DFT results

At the HSE06+D3 level, orthorhombic CaO4Br2 (Ccce, orthorhombic) shows a density of 3.813 g/cm³, a mean distance to the nearest neighbour of 1.824 Å, a lattice constant a of 5.880 Å, a lattice constant b of 13.49 Å, a lattice constant c of 5.797 Å and a mean distance from the Ca site to its 8 nearest neighbours of 2.499 Å.